r²SCAN run on BiAu3O6 [C2/m], at 300 K finished: size of cubic forces relative to harmonic forces in per cent for classical thermal motion = 15, percentage of the inverse lifetime of heat-carrying phonons due to four-phonon collisions = 11, percent of lattice heat conduction due to interband phonon tunneling = 9
r²SCAN run on CaY2O4 [#62], at 300 K finished: size of cubic forces relative to harmonic forces in per cent for classical thermal motion = 14, percentage of the inverse lifetime of heat-carrying phonons due to four-phonon collisions = 13, percent of lattice heat conduction due to interband phonon tunneling = 21
r²SCAN run on LuMoO4Cl [P-1], at 300 K finished: size of cubic forces relative to harmonic forces in per cent for classical thermal motion = 14, percentage of the inverse lifetime of heat-carrying phonons due to four-phonon collisions = 14, percent of lattice heat conduction due to interband phonon tunneling = 10
r²SCAN run on CuZnPdO4 [Imma], at 300 K finished: size of cubic forces relative to harmonic forces in per cent for classical thermal motion = 16, percentage of the inverse lifetime of heat-carrying phonons due to four-phonon collisions = 5, percent of lattice heat conduction due to interband phonon tunneling = 1
r2SCAN+rVV10 run on AgZn2GaTe4 [#121], at 300 K finished: size of cubic forces relative to harmonic forces in per cent for classical thermal motion = 22, percentage of the inverse lifetime of heat-carrying phonons due to four-phonon collisions = 21, percent of lattice heat conduction due to interband phonon tunneling = 2
r²SCAN run on Li2BeSiS4 [#82], at 600 K finished: size of cubic forces relative to harmonic forces in per cent for classical thermal motion = 25, percentage of the inverse lifetime of heat-carrying phonons due to four-phonon collisions = 15, percent of lattice heat conduction due to interband phonon tunneling = 4
r²SCAN run on Lu3ScO6 [R-3], at 600 K finished: size of cubic forces relative to harmonic forces in per cent for classical thermal motion = 20, percentage of the inverse lifetime of heat-carrying phonons due to four-phonon collisions = 5, percent of lattice heat conduction due to interband phonon tunneling = 9
r2SCAN+U run on CuCr3(PO4)4 [#6], at 600 K finished: size of cubic forces relative to harmonic forces in per cent for classical thermal motion = 19, percentage of the inverse lifetime of heat-carrying phonons due to four-phonon collisions = 9, percent of lattice heat conduction due to interband phonon tunneling = 9
r²SCAN run on calcium thioaluminate [#70], at 600 K finished: size of cubic forces relative to harmonic forces in per cent for classical thermal motion = 22, percentage of the inverse lifetime of heat-carrying phonons due to four-phonon collisions = 13, percent of lattice heat conduction due to interband phonon tunneling = 37
r2SCAN+rVV10 run on CmHCl2 [#160], at 600 K finished: size of cubic forces relative to harmonic forces in per cent for classical thermal motion = 25, percentage of the inverse lifetime of heat-carrying phonons due to four-phonon collisions = 10, percent of lattice heat conduction due to interband phonon tunneling = 2
r2SCAN+U+rVV10 run on CrRhBr6 [#5], at 600 K finished: size of cubic forces relative to harmonic forces in per cent for classical thermal motion = 23, percentage of the inverse lifetime of heat-carrying phonons due to four-phonon collisions = 13, percent of lattice heat conduction due to interband phonon tunneling = 4
r2SCAN+U run on PdCrF6 [P-1], at 600 K finished: size of cubic forces relative to harmonic forces in per cent for classical thermal motion = 27, percentage of the inverse lifetime of heat-carrying phonons due to four-phonon collisions = 12, percent of lattice heat conduction due to interband phonon tunneling = 12
r²SCAN run on AgZnCr4Se8 [#216], at 600 K finished: size of cubic forces relative to harmonic forces in per cent for classical thermal motion = 27, percentage of the inverse lifetime of heat-carrying phonons due to four-phonon collisions = 13, percent of lattice heat conduction due to interband phonon tunneling = 7
r²SCAN run on InAlN2 [Pna21], at 600 K finished: size of cubic forces relative to harmonic forces in per cent for classical thermal motion = 20, percentage of the inverse lifetime of heat-carrying phonons due to four-phonon collisions = 6, percent of lattice heat conduction due to interband phonon tunneling = 1
r²SCAN run on SrAlGeF [#129], at 300 K finished: size of cubic forces relative to harmonic forces in per cent for classical thermal motion = 20, percentage of the inverse lifetime of heat-carrying phonons due to four-phonon collisions = 8, percent of lattice heat conduction due to interband phonon tunneling = 2
r²SCAN run on BiIrS [P213], at 300 K finished: size of cubic forces relative to harmonic forces in per cent for classical thermal motion = 13, percentage of the inverse lifetime of heat-carrying phonons due to four-phonon collisions = 5, percent of lattice heat conduction due to interband phonon tunneling = 0.00